{"compound": "rhombohedral Ca2NCl", "space_group": "R-3m, no. 166", "system": "at 300 kelvin", "method": "r2SCAN", "lattice thermal conductivity [W/(m·K)]": 7.3, "k_L (no isotope scattering) [W/(m·K)]": 7.6, "lattice thermal conductivity at a grain size of 100 nm [W/(m·K)]": 5.9, "lattice thermal diffusivity (D_lat) [mm²/s]": 3.8, "constant-volume heat capacity [MJ/(m³ K)]": 1.94, "heat-capacity-weighted anharmonic phonon linewidth as a percentage of frequency": 1.9}
{"compound": "G-type La2Si2O7", "method": "r2SCAN", "rms displacement u_rms of La along [100] at T = 298 K [Å]": 0.079, "u_rms(La) along b at 298 K [Å]": 0.080, "r.m.s. amplitude of thermal vibration of La along the c-axis at T = 298 K [Å]": 0.075, "rms displacement u_rms of Si along [100] at T = 298 K [Å]": 0.075, "u_rms(Si) along b at 298 K [Å]": 0.075, "r.m.s. amplitude of thermal vibration of Si along the c-axis at T = 298 K [Å]": 0.071}